First-principles data

At the r²SCAN+rVV10 level, an MFM capacitor at 0 V (ferroelectric: tetragonal P4mm KNbO3 (001), both electrodes: Al (001)) (16 cation planes thick, ending in NbO2 below and KO above, fcc Al strained to fit the film, abrupt single-domain model, polarized away from the top interface, at the interface that the polarization points toward) (remark: not checked against measurements; an electrode reconstructed) shows an areal density of contacts between oxygen in the film and aluminum in the electrode of 12.7 per nm², a minimum d(O–Al) across the interface (film O, electrode Al) of 1.99 Å, an average O–Al contact length (O in the film, Al in the electrode) of 1.99 Å, an areal density of contacts between niobium in the film and aluminum in the electrode of 25.4 per nm², a minimum d(Nb–Al) across the interface (film Nb, electrode Al) of 2.85 Å and an average Nb–Al contact length (Nb in the film, Al in the electrode) of 2.85 Å.